Calculated properties

With TPSS, we obtain for RbTlTaSBr5 (Imm2, orthorhombic) (remark: doubtful: it includes the strain energy of another functional's geometry) an enthalpy of mixing ΔH_mix from the I4mm end members Tl2TaSBr5 and Rb2TaSBr5 of 2.139 meV per atom. With HSE06 hybrid DFT, we obtain for a (010)-oriented LaO2 surface (P-1, triclinic) (12.7 Å thick) a vacuum work function of 4.18 eV. Calculations on a (100)-oriented slab of Zr2Ge (~8 Å thick) with HSEsol yield a vacuum work function of 3.60 eV. Calculations on YFeGe2 (R-3m, rhombohedral) with r2SCAN meta-GGA (remark: not the ground state; doubtful) yield an arithmetic mean of the Voigt and Reuss shear moduli of 34.30 GPa, an E_Hill of 91.72 GPa, a C11 of 189.3 GPa, a C12 of 81.89 GPa, a C13 of 55.47 GPa and a C33 of 115.9 GPa. Calculations on a (010)-oriented slab of silicon disulfide (~12 Å thick, outermost S replaced by O) with DFT-LDA yield a conduction band minimum below the vacuum level of 3.85 eV. With PBEsol+DMFT, we obtain for Cr2CuC (Pmmn, orthorhombic) a computed band gap of 0.00 eV. With r2SCAN meta-GGA, we obtain for a (010)-oriented Mg2Cd2S3Se surface (Cm, monoclinic) (8.2 Å thick) an IP of 6.38 eV. With HSE06 hybrid DFT, we obtain for a (110)-oriented MgZr4Zn surface (P4/mmm, tetragonal) (4.4 Å thick) a vacuum work function of 3.62 eV. With DFT (PBEsol), we obtain for a (100)-oriented BaCa surface (P4/nmm, tetragonal) (9.3 Å thick) a specific surface energy of 0.44 J/m2. Calculations on a (001)-oriented slab of SrPd5Bi2 (with a thickness of about 12 Å, orientation given in the ordered crystal's own axes) with DFT (PBEsol) yield a vacuum work function of 4.28 eV. Calculations on a (001)-oriented slab of La3Pt3P2 (ca. 8 Å thick, in the ordered crystal's own setting, outermost Pt sites occupied by Ag) with optB86b-vdW yield a vacuum work function of 3.77 eV. With r2SCAN meta-GGA, we obtain for the Sb(Ge) defect in A15 Mo3Ge (Pm-3n, cubic) (site fraction 1/8) a substitution energy of 1.13 eV. With r2SCAN meta-GGA, we obtain for the Ti(Cu) defect in MgCu2SiS4 (Pmn2_1, orthorhombic) (site fraction 1/8) a net spin magnetisation per cell of 3 μ_B and a maximum site-projected spin moment of 1.697 μ_B. With r2SCAN+rVV10, we obtain for the neutral V(Rb) defect in RbAgI2 (I-4m2, tetragonal) (36-atom supercell, referenced to the pure elements) a formation energy of 3.95 eV. Calculations on the (001) surface of Ga4SiO8 (C2/m) (22.6 Å film) with HISS yield a computed band gap of 3.91 eV. With HSE06 hybrid DFT, we obtain for a neutral Si-on-Ge antisite (4-fold site) in GeSiC3 (Cm) (30-atom cell, from the pure elements) (remark: doubtful: it includes the strain energy of another functional's geometry) a formation energy of -0.91 eV. With vdW-DF2, we obtain for the Ti(Sc) defect (next to 5 Cl and 1 Co) in Sc7CoCl12 (R-3, rhombohedral) (site fraction 1/14) a net spin magnetisation per cell of 0.999 μ_B and a maximum site-projected spin moment of 0.679 μ_B. With r2SCAN meta-GGA, we obtain for a (100)-oriented Ba3Pd4Zn4 surface (I-43m, cubic) (7.9 Å thick) a density of states within about 0.2 eV of the Fermi energy of 0.470 states/eV per atom. With HSE06 hybrid DFT, we obtain for 211 MAX phase vanadium aluminum carbide a density of states within about 0.4 eV of the Fermi energy of 0.409 states/eV per atom. Calculations on the neutral In(i) defect in Hf4InTe8 (R-3m, rhombohedral) (simulation box of 26 atoms) with HSE06 hybrid DFT yield a density of states within about 0.4 eV of the Fermi energy of 0.343 states/eV per atom. Calculations on the Zr(Sr) defect in BaSrMgTaO6 (F-43m, cubic) (site fraction 1/4) with SCAN+rVV10 (remark: doubtful: it includes the strain energy of another functional's geometry) yield a substitution energy of -4.06 eV. With r2SCAN meta-GGA, we obtain for a (001)-oriented Sc2InN3 surface (Pmmn, orthorhombic) (9.6 Å thick) an IP of 4.55 eV. With PET-OMAD-S (machine-learned potential), we obtain for Sc2C3N6 (R32, rhombohedral) an arithmetic mean of the Voigt and Reuss shear moduli of 34.34 GPa, an E_Hill of 91.61 GPa, a C11 of 99.69 GPa, a C12 of 52.36 GPa, a C13 of 85.89 GPa and a C33 of 328.4 GPa. With r2SCAN meta-GGA, we obtain for Ti3VO6 (R3, rhombohedral) a ΔEf of -3.11 eV per atom. Calculations on the neutral P(N) defect (site 2 of 2) in In3NPSb (Cm, monoclinic) (36-atom supercell, referenced to the pure elements) with r2SCAN meta-GGA yield a formation energy of -1.33 eV. Calculations on the (001) surface of TlO4Br (Pnma) (11.4 Å film) with MS0 yield a computed minimum direct energy gap of 3.957 eV. Calculations on a (100)-oriented Ba2CdAsBi surface (Cmc2_1, orthorhombic) (9.4 Å thick) with TASK yield an IP of 3.05 eV. With r2SCAN meta-GGA, we obtain for a neutral Ir vacancy (5-fold site) in NpIr2Si2 (Cmme) (30-atom cell) (remark: not the ground state) a density of states within about 0.4 eV of the Fermi energy of 0.700 states/eV per atom, a spin polarisation in the vicinity of the Fermi level of 41.75 %, a net spin magnetisation per cell of 21.81 μ_B and a maximum site-projected spin moment of 3.657 μ_B. Calculations on As substituting for Si (next to 4 C) in Si2C (I-4m2) (1 in 20) with PET-OMat-S (machine-learned potential) yield a substitution energy of 2.82 eV. With r2SCAN+D3(BJ), we obtain for the (010) surface of Au5Ag (Cmmm) (12.4 Å film) a density of states within about 0.2 eV of the Fermi energy of 0.271 states/eV per atom. With PBEsol+D3(BJ), we obtain for the Bi(Te) defect (site 4 of 5) in MgCd4Te5 (R3m, rhombohedral) (site fraction 1/20) (remark: doubtful: the moment doesn't fit the electron count, so bands are partly filled on this k-mesh) a net spin magnetisation per cell of 0.553 μ_B and a maximum site-projected spin moment of 0.105 μ_B. Calculations on a (010)-oriented BaTeI surface (Immm, orthorhombic) (6.5 Å thick) with HSE12 yield a computed minimum direct energy gap of 3.082 eV.